## MgO, copper atom occupying a magnesium lattice site (Cu_Mg), charge 0, spin 1/2, about D4h symmetry, nucleus: Mg with 6 O at 2.09 to 2.17 Å, 4.2 Å from the atom with the most spin, mean of 2 alike
PBEsol on HSE06 geometries results
quadrupole coupling eQVzz/h of ²⁵Mg: 3.73 MHz
net spin on the atom (in its Voronoi cell): 0.006 electrons